the reaction SiF2I2* → SiFI2* + F* on Si-terminated ZrSi2(021) (axes c < a < b) / RPBE//rev-vdW-DF2 (remark: not checked against measurements) / reaction energy at infinite separation of the adsorbed species: -0.58 eV
O vacancy decorated with two H atoms in amorphous InGaZnO4 quenched at 270 K/ps, average over sites / HISS + transition-state theory with r2SCAN prefactors (remark: a learned potential made the glass; not checked against measurements; in r2SCAN it would probably ionise first at some sites; a larger cell would probably lower r2SCAN's barrier at some sites) / log10 hop frequency per second over the lowest barrier taking two H bonded to metals to H2, charge 0, 400 °C: -0.3